RhBiSrO6 in P-31c
functional: r²SCAN
nearest neighbours (Rh–O): 1.95 Å
nearest neighbours (Bi–O): 2.13 Å
nearest neighbours (Sr–O): 2.53 Å

MgCaNa2F6 in P21/c
functional: r²SCAN
nearest neighbours (Mg–F): 1.97 Å
nearest neighbours (Ca–F): 2.21 Å
nearest neighbours (Na–F): 2.28 Å

SnY2Se in R-3m
functional: r²SCAN+rVV10
nearest neighbours (Y–Se): 2.98 Å
nearest neighbours (Y–Sn): 3.02 Å

RuMg2Na3O6 in C2/m
functional: r²SCAN
nearest neighbours (Ru–O): 1.98 Å
nearest neighbours (Mg–O): 2.10 Å
nearest neighbours (Na–O): 2.33 Å